Simulation summary

At the r2SCAN meta-GGA level, GaTi$_{4}$Si$_{3}$Se$_{4}$ [P-42m, tetragonal] shows a theoretical band gap of 0.00 eV.
According to r2SCAN meta-GGA, SnB$_{2}$O$_{4}$ [R-3, rhombohedral] has a theoretical band gap of 3.26 eV.